First-principles data

monoclinic RbFeS2 (space group C2/c) (fixed RbFeSe2 cell) was studied in DFT (LDA), where its total magnetic moment per atom equals 0.0 μB/atom. monoclinic CaCdAl8O14 (space group C2) was studied in DFT-r2SCAN, where its heat of formation equals -3.1 eV per atom. cubic Ti6PdPt (space group Pm-3) (biaxial ε_∥ = +1.5%, (110) plane) was studied in DFT-r2SCAN, where its frequency of the lowest Γ-point optical mode (negative values denote imaginary frequencies) equals 119.7 1/cm. tetragonal AuInTe2 (space group I-42d) was studied in MACE-MPA-0 (machine-learned potential) (remark: without LO-TO splitting), where its maximum zone-center phonon frequency (no LO-TO splitting) equals 153 1/cm. Within DFT-r2SCAN, rhombohedral Ba2AgCu (space group R3m) ((11-20) biaxial strain, ε_∥ = -3%, ε_⊥ = 0) is found to have a theoretical band gap of 0.0 eV. trigonal InGa3NSb3 (space group P3m1) was studied in DFT-r2SCAN (remark: without LO-TO splitting), where its maximum zone-center phonon frequency (no LO-TO splitting) equals 585 1/cm. Within HSE06+D3, TaS2H (space group R3m) is found to have an average volume per atom of 15 A^3/atom. tetragonal LaAl2Sb (space group P4/mmm) (fixed LaSn2Sb cell) was studied in r2SCAN+SOC, where its DOS within ~0.2 eV of E_F equals 0.565 states/eV per atom and its ⟨v_F⟩ equals 7.059 10⁵ m/s. Ca6Al2O (space group C2/m) was studied in MACE-MPA-0 (machine-learned potential), where its Hill-averaged shear modulus G_H equals 10.33 GPa, its VRH-averaged elastic modulus E equals 28.03 GPa, its Poisson's ratio (Hill) equals 0.357, its polycrystalline longitudinal sound velocity equals 4.689 km s⁻¹, its shear sound speed (polycrystalline) equals 2.209 km s⁻¹ and its θ_D from elastic constants equals 246.5 K. Within DFT-HSE06, hexagonal CaSiTeO6 (space group P-6c2) (+3% [0001] uniaxial strain) is found to have a theoretical lowest direct bandgap of 5.619 eV. Within DFT-HSE06, orthorhombic Sc4Sb3S (space group Cmmm) is found to have an incompressibility of 77 GPa. Within DFT-r2SCAN, YBiOS2 (space group Ima2) is found to have an average bond length from Y to its 2 closest atoms of 2.247 Å.